cubic CsLi$_3$Sr$_4$Cl$_{12}$ [Im$\bar{3}$]; r2SCAN+rVV10; electron effective mass for density of states calculations: 0.43 mₑ; N$_C$ (300 K): 7e+18 per cm³; splitting between the lowest and second-lowest conduction bands: 0.86 eV; hole effective mass: 5.6 mₑ; hole density-of-states effective mass: 9.3 mₑ; effective density of states in the valence band at 300 K: 7.1e+20 per cm³